According to DFT (LDA), a neutral In vacancy (4-fold site) in MgIn5Se8 [I-4m2] (28-atom cell) has a density of states within about 0.4 eV of the Fermi level of 0.535 states/eV per atom.
At the PBEsol+D3(BJ) level, CsKNa2SeTe [P4mm] (remark: doubtful: it includes the strain energy of another functional's geometry) shows an energy of mixing from K2Na2SeTe and Cs2Na2SeTe in the P4mm structure of 7.702 meV/atom.
At the SCAN+rVV10 level, a (100)-oriented LaRhGa3 surface [I4mm, No. 107] (slab thickness = 8.6 Å) (remark: doubtful: it includes the strain energy of another functional's geometry) shows a surface energy of 1.36 J/m².
According to hybrid DFT (HSE06), a (110)-oriented PdCuAl2 surface [Fm-3m, No. 225] (slab thickness = 12.7 Å) has a computed band gap of 0.00 eV.
According to DFT (r2SCAN), a (11-20)-oriented Hf2AsP surface [R3m, No. 160] (slab thickness = 5.5 Å) has a mean distance to the nearest neighbour of 2.530 Å, a distance between the film's outermost nuclei of 4.060 Å and a shortest distance between two atoms of 2.443 Å.
At the hybrid DFT (HSE06) level, Ta5WMo6 [Immm, No. 71] (remark: doubtful: it includes the strain energy of another functional's geometry) shows a formation energy of -0.20 eV per atom.
According to DFT (LDA), a (101)-oriented NbPd surface [P4/mmm, No. 123] (slab thickness = 13.8 Å) has a work function of 4.95 eV.
At the rev-vdW-DF2 level, a (110)-oriented ZrIr2Zn surface [Fm-3m, No. 225] (slab thickness = 4.4 Å) shows a density of states within about 0.2 eV of the Fermi level of 0.604 states/eV per atom.
At the DFT (r2SCAN) level, a neutral vacant Ni site (Va_Ni) (next to 8 Ni and 4 Sb) in Ni6InSb [P4/mmm, No. 123] (calculated in a cell of 32 atoms) shows a mean outward shift of the defect site's first shell of neighbours of -0.013 Å and a largest shift of a host atom of 0.053 Å.
According to DFT (r2SCAN), Al7P5As2 [Cm, No. 8] has a computed widest gap near the Fermi level of 1.782 eV and a computed gap between filled and empty levels of 1.782 eV.
According to DFT (LDA), MgHg2S3 [Cm, No. 8] has a computed band gap of 0.55 eV.
At the DFT (PBEsol) level, Ti2Ni2Zn3 [R-3m] shows a formation energy of -0.31 eV per atom.
At the N12 level, a neutral vacant La site (Va_La) in LaHCl2 [R3m, No. 160] (calculated in a cell of 28 atoms) (remark: doubtful: differences from other cells or methods may come from unequal k-meshes, smearings or other settings) shows a largest spin moment on one atom of 0.269 μB.
At the hybrid DFT (HSE06) level, a Ge atom occupying a Si lattice site (Ge_Si) (site 1 of 2) in MgCdSi2P4 [I-4, No. 82] (1/8 substitution) (remark: doubtful: it includes the strain energy of another functional's geometry) shows a substitution energy of 0.47 eV.
At the PBEsol+DMFT level, the (101) surface of CaPd2Au4 [I4/mmm] (4.2 Å film) shows a largest lasting moment of a d shell in the paramagnet of 0.020 μB, a largest instantaneous moment of a d shell of 0.592 μB and a mass enhancement of the quasiparticles of 1.019.
At the DFT (PBEsol) level, a K atom occupying a Ba lattice site (K_Ba) (3-fold site) in Ba4O3 [R-3m, No. 166] (1/16 substitution) shows a density of states within about 0.4 eV of the Fermi level of 0.353 states/eV per atom.
According to EAM (force field), PtPdNi2 [R-3m] (remark: without LO-TO splitting) has a highest zone-center phonon frequency of 289 cm⁻¹.
At the DFT (PBEsol) level, Co7Cu3 [Amm2, No. 38] shows a computed band gap of 0.00 eV.
According to DFT (r2SCAN), an As atom occupying a Ge lattice site (As_Ge) (next to 2 Ge and 2 Si) in SiGe [R3, No. 146] (1/16 substitution) has a substitution energy of 0.17 eV.
At the rev-vdW-DF2 level, a Zr atom occupying a Ti lattice site (Zr_Ti) in Ti2RuAu [P4/mmm, No. 123] (1/16 substitution) shows a density of states within about 0.4 eV of the Fermi level of 0.937 states/eV per atom.
At the vdW-DF2 level, a (10-10)-oriented Fe2Mo surface [P63/mmc, No. 194] (slab thickness = 12.0 Å) shows a net magnetic moment of 0.48 μB per atom.
According to DFT (PBEsol), CaSiO3 [Cmcm, No. 63] has an elastic Debye temperature of 917.8 K. In experiments on CaSiO3 (wollastonite, P-1), the Debye temperature is 594 K (from elastic constants).
According to hybrid DFT (HSE06), NiAg2Cu4 [I4mm, No. 107] has a density of states within about 0.4 eV of the Fermi level of 0.249 states/eV per atom.
According to HSE12+SOC, a (010)-oriented laurionite-type SrHOI surface (slab thickness = 10.5 Å) has an ionization potential of 5.85 eV.
According to PET-MAD-S 1.6 (machine-learned potential), ScAg5 [F-43m, No. 216] has a volume of 18.8 Å³ per atom.
At the hybrid DFT (HSE06) level, a (110)-oriented Hf2CrRh surface [P4/mmm, No. 123] (slab thickness = 6.8 Å) shows a net magnetic moment of 0.78 μB per atom.
According to hybrid DFT (HSE06), a (100)-oriented BaSrSi surface [Pnma, No. 62] (slab thickness = 8.4 Å) has an ionization potential of 2.06 eV.
According to HSE12, a neutral Ir-on-Ni antisite (Ir_Ni) (5-fold site) in La2Ni3IrGe4 [P4mm, No. 99] (calculated in a cell of 30 atoms) has a density of states within about 0.4 eV of the Fermi level of 0.413 states/eV per atom.
According to hybrid DFT (HSE06), a (110)-oriented NiAu4Zn3 surface [P4/mmm, No. 123] (slab thickness = 11.1 Å) has a computed band gap of 0.00 eV.
According to DFT (PBEsol), IrRhZnGa [F-43m, No. 216] has a volume of 13.3 Å³ per atom.
At the HSEsol level, A15 Ta3Au [Pm-3n] shows a density of states within about 0.4 eV of the Fermi level of 0.851 states/eV per atom.
According to DFT (PBEsol), the (100) surface of CoPdNi [C2/m] (5.3 Å film) has a surface energy of 2.06 J/m².